First-principles data

Task: estimate the r2SCAN ΔSCF on r2SCAN+rVV10 geometries result for a surface Cu atom (bonded to 12 Cu; 2.5 Å below the surface's top heavy atom; one of 12 alike) of clean Cu(110).
Answer: BE(Cu 2p3/2) relative to the Fermi edge with single-line experimental calibration 932.77 eV, Cu 2p3/2 BE shift from the substrate signal -0.04 eV, initial-state component of the Cu 2p3/2 binding energy shift with respect to the substrate line -0.05 eV and final-state (screening) contribution to the Cu 2p3/2 binding energy shift from the substrate line 0.01 eV